Simulation summary

HSE06 predicts that the (100) face of ZrCuGeAs [P4/nmm] (9.2-Å-thick slab) has a density of states within about 0.2 eV of the Fermi energy of 0.290 states/eV per atom.